[r²SCAN+rVV10] W₃MoTe₄Se₄ [P6̄m2]: shear modulus = 35.0 GPa, elastic modulus = 83.7 GPa, ν = 0.20, calculated density = 8.86 g cm⁻³, bulk modulus = 37.0 GPa, universal anisotropy index A^U = 3.1